DFT-PBEsol run on V4GaC2As (P-6m2) finished: formation energy = -0.61 eV per atom
DFT-r2SCAN run on Ru3GaGe2 (P6/mmm), P6/mmm order with 30% unlike pairs finished: formation energy = 0.02 eV per atom
optB88-vdW run on BaSr2MgTe4 (P2/m) (remark: doubtful: it includes the strain energy of another functional's geometry) finished: formation energy = -1.54 eV per atom
PET-OMat-S (machine-learned potential) run on YPt2Ge2 (I4/mmm) finished: formation energy = -0.81 eV per atom
optB88-vdW run on ZnInGeAs3 (Cm) (remark: doubtful: it includes the strain energy of another functional's geometry) finished: formation energy = -0.13 eV per atom
SCAN+rVV10 run on Ti3Pt2Cu2Al (Pmm2) (remark: doubtful: it includes the strain energy of another functional's geometry) finished: formation energy = -0.64 eV per atom
DFT-r2SCAN run on Ta2NbIr3Ga3 (Amm2), Amm2 order with 67% unlike pairs finished: formation energy = -0.63 eV per atom
RPA@r2SCAN run on IrRhSn4 (P4/mmm) finished: formation energy = -0.37 eV per atom
DFT-PBEsol run on ZrNi5As (P4/mmm) finished: formation energy = -0.36 eV per atom
rVV10 run on CaH2O2 (P-3m1) finished: formation energy = -2.01 eV per atom; vs experiment: formation enthalpy = -985.2 kJ/mol (portlandite, 298.15 K)
PET-OMat-S (machine-learned potential) run on Mn2Ir4InAl (P4/mmm) finished: formation energy = -0.36 eV per atom
vdW-DF-C09 run on TiPtTe4 (P2/m) (remark: doubtful: it includes the strain energy of another functional's geometry) finished: formation energy = -0.40 eV per atom
SevenNet-0 (machine-learned potential) run on Sn3Bi (I-42d) finished: formation energy = 0.01 eV per atom
DFT-PBEsol run on Hf3ZrC2S2 (P-6m2), ordered, space group P-6m2, 20% unlike pairs finished: formation energy = -1.47 eV per atom
N12 run on InScN2 (P3m1) finished: formation energy = -0.62 eV per atom
DFT-r2SCAN run on Sn4SbAs2 (Ama2) (remark: doubtful: it includes the strain energy of another functional's geometry) finished: formation energy = 0.04 eV per atom